First-principles data

We ran r2SCAN+rVV10 on a T-phase (P42/nmc) HfO2 (101) film with 6 layers of metal ions and vacuum on both sides (Miller indices referred to a 3.6 × 3.6 × 5.2 Å cell, 2 H2O adsorbed per 45 Å² surface cell on each side) (remark: not checked against measurements; sensitive to the arrangement of H) and found that its absolute vacuum-level difference between the two surfaces is 0.08 eV and its IE shift vs. bare film (from bulk Ev, avg. of both faces) is -0.18 eV.

We ran r2SCAN+rVV10 on one Pd atom on free-standing pristine monolayer h-BN, at 2% biaxial tension (at the top of the penetration barrier) and found that its out-of-plane distance from the centre plane of the sheet is 0.26 Å, its Pd Bader charge is -0.03 e, its μ_Pd (Hirshfeld) is 0.00 μB, its total magnetic moment is 0 μB, its nearest-neighbour Pd–B distance is 1.93 Å and its nearest-neighbour Pd–N distance is 1.99 Å.

We ran DFT-HSE06 on a beryllium–oxygen divacancy (V_Be–V_O) in wurtzite BeO (space group P63mc) (ground-state configuration in each charge state) (remark: not checked against measurements) and found that its lowest eigenvalue of the elastic dipole tensor in charge state 0 (positive for lattice expansion) is 4.6 eV, its P2 (q = 0), elastic dipole tensor eigenvalue with P1 ≤ P2 ≤ P3 (positive for expansion) is 8.1 eV and its P1 in the 0 charge state (elastic dipole principal values ordered P1 ≥ P2 ≥ P3, positive for dilatation of the crystal) is 9.4 eV.

When a Si dangling bond (backed by three O) with added Br near the interface of SiO2 on Si(001) (3.1 Å into the amorphous SiO2 from interface 1) is calculated with DFT-HSE06 (remark: one site in one model; the site was built around H, so may be tight; a lower structure may be missing; not checked against measurements), the ΔE_pass (molecular Br2 reference, EF at Si midgap, negative if exothermic) is -3.12 eV and the reaction energy ΔE of defect + HBr → passivated defect + 1/2 H2 (Fermi level at Si midgap, negative when exothermic) is -2.57 eV.

When the gas-phase dissociative electron attachment e⁻ + Ir(Me-amd)(CO) → Ir(Me-amd)⁻ (rearranged) + CO (Me-amd: N,N'-dimethylacetamidinato) is calculated with ωB97M-V//ωB97X-D3(BJ) (remark: not checked against measurements; far from the other functionals; includes a large, rough spin-orbit shift), the thermochemical threshold at 0 K is 2.17 eV.

When a free-standing (-111) film of 5 cation layers cut from monoclinic (P21/c) ZrO2 (with 4 × (O added as a peroxide) on each face per 44 Å² cell) is calculated with r2SCAN+rVV10 (remark: the same calculation in HSE06 missed its lab check; the k-mesh can miss a band edge), the ionisation potential from the bulk valence band maximum averaged over the two faces is 8.81 eV.

When gaseous WF4(OH)⁻ (triplet, anion of: tetrafluoro(hydroxo)tungsten) is calculated with ωB97X-D3(BJ) (remark: a ground state's spin is unsure), the shortest center-to-ligand W-F distance is 1.910 Å, the max. central atom-ligand distance d(W-F) is 2.025 Å, the r(W-O) is 1.909 Å, the minimum F-W-F angle is 88 degrees, the ∠(F–W–F)_max is 179 degrees and the smallest angle subtended at tungsten by its fluorine and oxygen neighbours is 82 degrees.

When MoCoB (space group Pnma) (r2SCAN structure, axes b < a < c) is calculated with LAK + Boltzmann transport with a constant mean free path (remark: the same calculation in r2SCAN missed its lab check), the apparent charge-carrier density from the modulus of the mean Hall constant at 295 K is 2.82 ×10²² cm⁻³ and the Hall mobility per nm of mean free path at 295 K is 0.618 cm²/(V s).

When aqueous [Sr(C5H7O2)(H2O)6]⁺ (dodecahedral, singlet, ligand bound by 2 carbonyl O; ligand, in any protonation state: acetylacetonate) is calculated with ωB97M-V/SMD//B3LYP-D4 with no outer waters, the IAO charge on Sr is 1.78 e, the intrinsic atomic orbital charge on the acetylacetonate ligand is -0.88 e, the IAO group charge averaged over the water ligands is 0.02 e and the IAO charge on the most positive H is 0.425 e.

When the asymmetric Σ3 [1-10] tilt boundary with (552) and (112) boundary planes in NiAl with the CsCl structure is calculated with DFT-r2SCAN (remark: not checked against measurements; a lower structure may exist; the cut leaves faces that lie above the crystal's plain ones), the separation work is 3.75 J/m^2.

When aqueous [La(SO4)(H2O)7]⁺ (capped square antiprismatic, singlet, ligand bound by 2 sulfuryl O; ligand, in any protonation state: sulfate) is calculated with B3LYP-D4/C-PCM with no outer waters, the highest normal-mode frequency (harmonic) is 3840 cm-1.

We ran ωB97X-D3(BJ) on gaseous n-Si4H10⁻ (doublet, anion of: tetrasilane) and found that its q_Hirshfeld per SiH3 group is -0.26 e, its q_Hirshfeld per SiH2 group is -0.24 e, its Hirshfeld spin population of each SiH3 fragment is 0.22 and its Hirshfeld spin population of each SiH2 fragment is 0.28.